Calculated properties

We ran r2SCAN+rVV10 on a free-standing (101) film of 8 cation layers cut from non-polar orthorhombic (Pbcn) HfO2 (indexed on a 4.9 × 5.7 × 5.2 Å cell, with 2 H2O taken up on each face per 41 Å² cell) (remark: not checked against measurements) and found that its surface stress along the 5.71 Å cell edge (tensile positive) is 2.45 N/m, its in-plane surface stress normal to the 5.71 Å lattice vector (positive = tensile) is 1.02 N/m and its surface shear stress magnitude along the 5.71 Å cell vector is 1.14 N/m.